gaseous InH2F by r²SCAN+rVV10 → E_dim per dimer (negative = bound) -2.16 eV
amorphous GeS₂ network, reaction Ge-S + H2O → Ge-OH + H-S of one molecule with one Ge-S bond, mean over 3 typical bonds by r²SCAN+rVV10 (remark: this method missed its lab check on reaction energies; a learned potential made the glass) → E(product) − E(empty glass) − E(free molecule) 0.33 eV
amorphous SiO2 with 4.1 OH per nm², etch step (*O)SiF3 + H2(g) → *OH + SiHF3(g) (H2 breaking the last Si-O back bond; once the site has reacted with 2 HF), at the Si that starts bonded to F at 1.56, F at 1.57, F at 1.57 and O at 1.60 Å, whose 1.60 Å bond breaks, 1.45 nm² cell by HSE06-D3(BJ)//r²SCAN+rVV10 (remark: not checked against measurements; a better way to the gas may need less; one patch of a glass that a learned potential made; one site of one small amorphous model; the surface is metastable, as it has a lower form) → desorption energy of the gas-phase product 0.43 eV
pristine NiSi(010) in the Pnma setting with b as the smallest lattice parameter, O atom (in CO; bonded to C) of reacted Ni(CO)4 (split into C3NiO3 (on Ni and Si) and CO (on Ni)), coverage 0.89 per nm² by RPBE ΔSCF on r²SCAN+rVV10 geometries (remark: not checked against measurements; the thin slab distorts; the surface is metastable, as it has a lower form; other products may be lower) → O 1s core-level shift (CLS) from O bound to C in gas-phase Ni(CO)₄ after conversion to the vacuum scale by adding the adsorbate-free surface's work function -2.83 eV
O interstitial in 2:1:2 (In:Ga:Zn) amorphous In-Ga-Zn oxide, at a site where it rests at charge 0 as a peroxide ion, with O bonded to Ga at 2.05 Å, In at 2.24 Å, and O bonded to Ga at 1.91 Å, In at 2.21 Å by HSE06 (relaxed in HSE06) (remark: a learned potential made the glass; not checked against measurements, and a related check on crystals missed; one site in one model) → effective U of the defect -0.46 eV
a-InGaZnO₄ (low density, 4.75 g/cc), O atom (bonded to 2 Ga and 1 Zn; 3.11 Å from the defect) at interstitial H (charge +1; as a hydroxyl; nearest metals Ga at 2.4 Å, Zn at 2.5 Å, Zn at 2.7 Å, Zn at 2.7 Å and Zn at 3.2 Å) by LAK on r²SCAN geometries (remark: such values missed their lab check; a learned potential made the glass) → C_Q(¹⁷O) 4.45 MHz
the reaction CHC* → CH* + C* on Al-terminated Al3Ti(110) by optB88-vdW//rev-vdW-DF2 (remark: not checked against measurements) → reaction energy relative to isolated adsorbed species, without coadsorbate interactions 0.33 eV
amorphous HfO₂ with 6.7 OH/nm², reaction O-H* + Hf(MeCp)2Me(OMe) → O-Hf(MeCp)2(OMe)* + CH4 (Hf(MeCp)2Me(OMe) = methoxo(methyl)bis(methylcyclopentadienyl)hafnium) at a full inhibitor layer of aniline (bound by aniline + OH* → C6H6N* + H2O; 4.2 per nm²), less one molecule per cell,, 1.19 nm² cell by rev-vdW-DF2//r²SCAN+rVV10 (remark: not checked against measurements; a surface atom is drawn up, over an unknown barrier; one patch of a glass that a learned potential made) → reaction energy before product desorption, relative to the separated reactants -0.44 eV, net reaction energy with reactants and products at infinite separation -0.59 eV
bare monoclinic ZrO2(-111), ordered monolayer of the phosphonic acid C8H19O3P (R-PO(OH)2 → RPO3H* + H*, R = octyl, H* on a surface anion), 2.25 molecules per nm², 1 per cell by optB88-vdW on rev-vdW-DF2 geometries (remark: not checked against measurements; protons moved, so the layer isn't quite the equation's product) → monolayer formation energy per molecule from the uncoated substrate and the vapor (negative values favorable) -4.17 eV
gaseous MoCl(NCMe)2⁺, quintet, cation of: bis(acetonitrile)chloromolybdenum by ωB97X-D3(BJ) → Hirshfeld spin population on each acetonitrile ligand 0.17
one Cu atom coadsorbed with 0.25 monolayer of O on Ru(0001) by transition-state theory on r²SCAN+rVV10 (remark: not checked against measurements; the slab's magnetism may be an artefact; the added element's arrangement is assumed) → adatom hop rate per path along the easy diffusion direction at 25 °C 2.1e+08 s⁻¹, adatom hop rate per path along the easy diffusion direction at 100 °C 1.3e+09 s⁻¹, adatom hop rate per path along the easy diffusion direction at 250 °C 1.1e+10 s⁻¹, adatom hop rate per path along the easy diffusion direction at 400 °C 3.6e+10 s⁻¹
rutile-structured TiO₂, (110) film at -1% biaxial strain, space group Imma by PBEsol (remark: not checked against measurements) → lowest zone-centre optical mode frequency (24-atom cell, LO–TO splitting neglected) 26 1/cm, highest long-wavelength optical phonon frequency (24-atom cell, no longitudinal-transverse splitting) 814 1/cm